Simulation summary

Task: estimate the transition-state theory on rev-vdW-DF2//r²SCAN+rVV10 (no better than guessing on published processes) result for the initial uptake of tetrakis(dimethylamido)molybdenum after the inhibitor acetic acid (100 Pa; a full layer wherever it stays) on W(110) (bare) against a-Si₃N₄ terminated by NH₂ at 4.3 per nm² and NH at 4.3 per nm² (precursor at 10 Pa) (remark: this method missed its lab check on sticking probabilities; first steps on ideal surfaces, not a film's selectivity; one patch of a glass that a learned potential made; the reference surface relaxed to a lower form; the slab has a lower form; this approach missed its lab check on selectivity; uptake on Si3N4 may be too low; uptake on W(110) is rough).
Answer: log10(R_W(110)/R_Si₃N₄) for uptake at 150 °C -39.4, log10(R_W(110)/R_Si₃N₄) for uptake at 250 °C -32.5 and log10(R_W(110)/R_Si₃N₄) for uptake at 350 °C -27.8